- tetragonal La₅ZnGe₂ (I4/mcm): r²SCAN nearest neighbours (Ge–Ge) 2.77 Å, nearest neighbours (La–Ge) 3.12 Å, nearest neighbours (La–Zn) 3.33 Å
- cubic Pd₇O₈ (Pm3̄): r²SCAN mean Bader basin volume (Pd) 14.0 Å³, mean Bader basin volume (O) 10.4 Å³
- triclinic Rb₂GeSe₃ (P1̄): r²SCAN+rVV10 electrons per atom (filled shells, Rb 4p) 6.0, band centre from the valence band top (filled shells, Rb 4p) -10.22 eV, electrons per atom (filled shells, Ge 4s) 1.3, band centre from the valence band top (filled shells, Ge 4s) -9.10 eV, electrons per atom (filled shells, Ge 4p) 2.3, electrons per atom (filled shells, Se 4p) 4.8
- monoclinic Sr₃Pd₂Sb₄ (C2/m): r²SCAN+rVV10 absorption of a small sphere in water (400 to 700 nm) 13 μm²/μm³, absorption of a small sphere in water (700 to 1350 nm) 4.3 μm²/μm³
- orthorhombic Mg₃RuGa₂ (Immm): r²SCAN interband ε2 (3 eV) 14, interband ε2 (5 eV) 6.4
- cubic ScTiCuZn (F4̄3m): r²SCAN reflectance (450 nm) 37 %, reflectance (550 nm) 37 %, reflectance (633 nm) 51 %, reflectance (650 nm) 53 %
- monoclinic La₃Mg₃Ru₂ (C2/m): r²SCAN formation energy -0.2 eV per atom
- orthorhombic Cu₂CdGeTe₂Se₂ (Fmm2): r²SCAN+rVV10 states at the Fermi level per eV per atom of its element (Cu 3d) 0.008, states at the Fermi level per eV per atom of its element (Cd 4d) 0.00, states at the Fermi level per eV per atom of its element (Ge 4s) 0.001, states at the Fermi level per eV per atom of its element (Ge 4p) 0.00, states at the Fermi level per eV per atom of its element (Te 5s) 0.00, states at the Fermi level per eV per atom of its element (Te 5p) 0.012
- tetragonal MnCuAu₂ (P4/mmm): r²SCAN bulk modulus 138 GPa
- tetragonal Ba₂CuWO₆ (I4/mmm): r²SCAN electrons per atom (filled shells, Ba 5p) 5.9, band centre from the valence band top (filled shells, Ba 5p) -10.88 eV, electrons per atom (filled shells, Cu 3d) 9.2, band centre from the valence band top (filled shells, Cu 3d) -2.08 eV, electrons per atom (filled shells, W 5d) 3.1, band centre from the valence band top (filled shells, W 5d) -4.60 eV
- Rb3Cu2F6 (I4/mmm): r²SCAN+U nearest neighbours (Cu–F) 2.04 Å, nearest neighbours (Rb–F) 2.81 Å
- tetragonal ScFe₄Zn₈ (I4/mmm): r²SCAN electrons per atom (filled shells, Sc 3d) 2.1, band centre from the Fermi level (filled shells, Sc 3d) -1.83 eV, electrons per atom (filled shells, Fe 3d) 6.9, band centre from the Fermi level (filled shells, Fe 3d) -2.54 eV, electrons per atom (filled shells, Zn 3d) 10, band centre from the Fermi level (filled shells, Zn 3d) -7.45 eV
- tetragonal CaSc₂Ga₉ (P4/mmm): r²SCAN volume 18 Å³ per atom
- tetragonal MgRh₂Sb (I4/mmm): r²SCAN absorption of a small sphere in water (400 to 700 nm) 16 μm²/μm³, absorption of a small sphere in water (700 to 1350 nm) 6.5 μm²/μm³
- hexagonal Ba₂Cu₆As₃ (P6̄2m): r²SCAN unscreened plasma energy of free electrons 2.19 eV, least unscreened plasma energy over polarisations 1.03 eV, lowest plasmon 12.03 eV, sunlight absorbed by an opaque piece 59 %, daylight through a 10 nm film 34 %, width of hyperbolic range 0.31 eV
- hexagonal Nd₃WO₆(BO₃) (P6₃): r²SCAN mean Bader charge (Nd) 2.29 e, mean Bader charge (W) 3.10 e, mean Bader charge (B) 2.39 e, mean Bader charge (O) -1.37 e
- CoCu14Ga (Amm2): r²SCAN calculated band gap 0.0 eV
- tetragonal Sm₁₀Au₃As₈O₁₀ (I4/m): r²SCAN shear modulus 37.2 GPa, Young's modulus 98.5 GPa, Poisson ratio 0.32, density 7.90 g/cm³, hydrostatic bulk modulus 91.7 GPa, universal anisotropy index 2.2
- cubic YAgZnAl (F4̄3m): r²SCAN mean Bader basin volume (Y) 15.1 Å³, mean Bader basin volume (Ag) 23.5 Å³, mean Bader basin volume (Zn) 20.0 Å³, mean Bader basin volume (Al) 16.8 Å³
- trigonal Cs₃Ag₂CdCl₉ (P3̄m1): r²SCAN+rVV10 absorption of a small sphere in water (400 to 700 nm) 5.2 μm²/μm³, absorption of a small sphere in water (700 to 1350 nm) 31 μm²/μm³
- tetragonal TaSe₄ (P4/mcc): r²SCAN width of hyperbolic range 0.32 eV, mean interband ε2 from 800 to 2500 nm 5.6
- orthorhombic Ru₃CuGa₄ (Pmmm): r²SCAN states at the Fermi level 0.23 per eV per atom
- monoclinic FeF₄ (P2₁/c): r²SCAN+U+rVV10 gap slope with pressure -2.1 meV/GPa, calculated gap slope with log volume 0.06 eV, calculated least direct gap slope with log volume 0.30 eV, log moment slope with log volume 0.04, hydrostatic bulk modulus 26.3 GPa
- tetragonal La₂AuGa₇ (P4̄m2): r²SCAN volume 20 Å³ per atom
- monoclinic La₄PN₂Te₂ (C2/m): r²SCAN+rVV10 distance to the next valence band of its spin 0.00 eV
- hexagonal AuPbSb (P6₃mc): r²SCAN+rVV10 reflectance (450 nm) 59 %, reflectance (550 nm) 61 %, reflectance (633 nm) 64 %, reflectance (650 nm) 64 %
- orthorhombic BaLa₃Se₄ (Cmmm): r²SCAN+rVV10 volume 30 Å³ per atom
- monoclinic V(CO₃)₂ (C2/c): HSE06 calculated least direct gap 2.74 eV
- C15H17Cl2NO2 (P-1): r²SCAN+rVV10 volume 10 Å³ per atom
- monoclinic Y₂PtAg (P2₁/m): r²SCAN interband ε2 (3 eV) 5.8, interband ε2 (5 eV) 6.2
- orthorhombic Cs₂CoMnS₄ (Fddd): r²SCAN+rVV10 volume 28 Å³ per atom
- Nb2(PO4)3 (C2/c): r²SCAN reflectance (450 nm) 9 %, reflectance (550 nm) 8 %, reflectance (633 nm) 7 %, reflectance (650 nm) 7 %